Calculations on the gas-phase ion-pair formation e⁻ + HfCp(NMe2) → Hf(NMe2)⁺ + Cp⁻ + e⁻ with ωB97M-V//ωB97X-D3(BJ) (remark: not checked against measurements; spin-contaminated) yield a 0 K thermochemical threshold energy of 8.30 eV.
Calculations on the reaction Si-H + H2O → Si-OH + H2 of one molecule with one Si-H bond in amorphous Si40C44H60 (SiC:H, [H] = 42 at.%) (at one 1.49 Å bond picked for a low transition state, with the attacked Si bonded to H at 1.49, C at 1.86, C at 1.90 and C at 1.92 Å, and the leaving H to 1 Si) with r²SCAN+rVV10 (remark: not checked against measurements; the glass is a bond-switching model) yield a pre-reactive complex energy relative to the separated reactants (free molecule and empty glass) of -0.43 eV.
Calculations on a carbon interstitial defect in Nb [Im-3m] (most stable site, C next to 6 Nb, C taken from diamond) with DFT-r2SCAN (remark: this method missed its lab check on heats of solution) yield a solution energy without ZPE correction of -1.09 eV.
With transition-state theory on PBE0-D3(BJ), we obtain for the gas-phase reaction Zr(NHEt)(NMe2)3 → ZrH(NMe2)3 + HN=CHMe (remark: not checked against measurements; the saddle lies below the separated products) a log10 of the high-pressure-limit unimolecular rate constant k∞ in s⁻¹ at 200 °C of -6.0, a log10 of the high-pressure-limit unimolecular rate constant k∞ in s⁻¹ at 300 °C of -2.7 and a log10 of the high-pressure-limit unimolecular rate constant k∞ in s⁻¹ at 400 °C of -0.4.
Calculations on an anatase TiO2 supercell of 8 formula units with 1 Mg substituting for Ti and 2 F for O (lowest arrangement found, stress-free, space group Cm, the ideal anatase cell's axes a ≤ b, single domain at 0 K and fixed strain) with r²SCAN+rVV10 with PBEsol's Born charges and ε∞ (remark: this method missed its lab check) yield an effective k value along a over ±1 MV/cm of 53.4, an electric-field-induced polarisation at 1 MV/cm along the stiffer of the ±a directions of 4.59 μC cm⁻², an a-axis stored energy density U at 1 MV/cm for the stiffer polarity of 2.26 J/cm³, a field-induced polarization along a at 1 MV/cm (softer sense) of 4.69 μC cm⁻² and an ESD at 1 MV/cm along a (softer bias polarity) of 2.34 J/cm³.
Calculations on Rh-for-W substitution in a freestanding 2H-phase WS2 monolayer with DFT-HSE06 (remark: a hybrid suits the metal reservoir poorly; a lower bound, as the guest's own compounds aren't counted; not checked against measurements) yield a defect formation energy in the neutral charge state, W-rich limit, bulk fcc Rh as the Rh reservoir of 3.72 eV and a defect formation energy in the neutral charge state, S-rich limit, bulk fcc Rh as the Rh reservoir of 0.98 eV.
With DFT-r2SCAN, we obtain for Si (Fd-3m) with Bi on 1.85% of the Si sites (9.2×10²⁰ cm⁻³) (periodic array of neutral dopants, at the undoped r2SCAN lattice) (remark: not checked against measurements) a calculated shift in band-gap energy when only the dopants' lattice strain is included of 0.022 eV.
With RPBE on rescaled r²SCAN geometries, we obtain for the bound vacancy–boron pair in Pt [Fm-3m] (B next to 5 Pt) (remark: not checked against measurements; run without spin, though r2SCAN would give the crystal moments) a binding energy of interstitial boron to the vacancy excluding ZPE (positive for attraction) of 0.13 eV and a B–vacancy binding energy (relative to interstitial B, positive for attraction, with r2SCAN ZPE correction) of 0.14 eV.
With transition-state theory on ωB97M-V//r²SCAN+rVV10, we obtain for the reaction C5H7O2* + H2 → Hacac + H* at a full inhibitor layer of acetylacetone (enol) (bound by Hacac + OH* → C5H7O2* + H2O; 3.6 per nm²) on amorphous Al2O3 with 7.2×10¹⁴ OH/cm² (1.11 nm² cell, gas at 10 Pa) (remark: r2SCAN+rVV10 missed its lab check on layers' densities and losses; one patch of a glass that a learned potential made; the slab has a lower form) an Arrhenius activation energy of the reaction from the adsorbed state at 250 °C of 1.84 eV, a log k (base 10, k in s⁻¹) for the surface reaction from the adsorbed state at 250 °C of -6.5, a log10 of the reverse rate constant in s⁻¹ at 250 °C of 12.2 and a log10 of the reactive sticking probability at 250 °C of -19.5.
Calculations on an isolated pair of neutral O and Pd atoms (lowest electronic state found, relative to the separate atoms) with scalar-relativistic LDA (remark: not checked against measurements) yield a pair potential V(r) at r = 0.2 Å of 6985.6 eV, a pair potential V(r) at r = 0.25 Å of 4340.4 eV, a pair potential V(r) at r = 0.3 Å of 2824.7 eV, a pair potential V(r) at r = 0.35 Å of 1924.8 eV, a pair potential V(r) at r = 0.4 Å of 1366.8 eV and a pair potential V(r) at r = 0.45 Å of 998.9 eV.
Calculations on Co-doped polar orthorhombic HfO2 (Pca2₁) with Co on 3.12% of cation sites and charge-compensating vacancies on 1.56% of O sites (stress-free, one quasi-random Hf31CoO63 cell, uniform polarization reversal with the polar and spacer layers swapping roles) with DFT-r2SCAN (remark: the same calculation in r2SCAN+rVV10 missed its lab check; another path to the same state is lower; real films switch at far lower fields) yield an E_c,int from the path's maximum slope, forward direction of 19.0 MV/cm and an intrinsic switching field from the maximum slope of the energy path, backward of 15.5 MV/cm.
Calculations on the gas-phase dissociative electron attachment e⁻ + MeNHNH2 → CH3NHNH⁻ + H (parent molecule: methylhydrazine) with ωB97M-V//ωB97X-D3(BJ) (remark: not checked against measurements) yield a 0 K thermochemical threshold energy of 3.56 eV.
With DFT-PBEsol, we obtain for randomly located tantalum vacancy defects (V_Ta) in TaN [P-6m2] (2.9 per 100 lattice sites, or 6% of the Ta sites) a D_calc of 14.6 g/cc and a volume change relative to the perfect crystal with the same number of lattice sites (uncertainty at least 0.5 percentage points) of -1.1 %.
With r²SCAN + T-matrix and Boltzmann transport, we obtain for fluorine at the oxygen position in MgO [Fm-3m] (charge +1, no free-carrier scattering, 1e20 defects/cm³) (remark: this method missed its lab check on dopants that give free carriers; the defect's scattering is probably a little low) a defect contribution to the mean phonon scattering rate at 2 THz of 0.25 ns⁻¹, a defect contribution to the mean phonon scattering rate at 3 THz of 1.3 ns⁻¹, a defect contribution to the mean phonon scattering rate at 4 THz of 3.3 ns⁻¹, a defect contribution to the mean phonon scattering rate at 6 THz of 11 ns⁻¹, a defect contribution to the mean phonon scattering rate at 8 THz of 67 ns⁻¹ and a defect contribution to the mean phonon scattering rate at 12 THz of 94 ns⁻¹.
With r²SCAN+rVV10//rev-vdW-DF2, we obtain for the dissociation of Mo(HCl)(NH2)Cl* into Mo(NH2)Cl* and HCl* on Mo/N-terminated β-Mo2N(001) (remark: the same calculation in rev-vdW-DF2 missed its lab check; only an estimate, as no saddle converged) an activation energy (E_a) relative to the adsorbed reactant state of 0.16 eV.
With DFT-r2SCAN, we obtain for an O atom (bonded to 3 In at 2.04 to 2.23 Å) in amorphous 10:1:1 indium-gallium-zinc oxide (defect-free, quenched sample 3) (remark: such values missed their lab check; a learned potential made the glass) a ¹⁷O NMR quadrupolar coupling parameter C_Q of -3.31 MHz and a quadrupolar asymmetry parameter η_Q of 0.80.